HoFe2Ge2 [I4/mmm, No. 139], compare: elements | RPBE (remark: 4f levels left out) | V<sub>RPBE</sub>: 17.03 Å^3/atom | RPBE enthalpy of formation ΔH<sub>f</sub> at 0 K: -0.418 eV per atom
tetragonal TmZnSn<sub>2</sub> [#129], compare: mixture | RPBE (remark: 4f levels left out) | V<sub>RPBE</sub>: 23.79 Å^3/atom | RPBE enthalpy of formation ΔH<sub>f</sub> at 0 K: -0.366 eV per atom